## tetragonal GaBa2O3Br (P4/nmm, no. 129)
DFT-PBEsol results
lowest optical phonon at the zone centre (negative if imaginary): 35.32 cm⁻¹
mean electronic relative permittivity: 4.466
long-wavelength refractive index (mean over directions): 2.113
birefringence (extraordinary less ordinary index): -0.069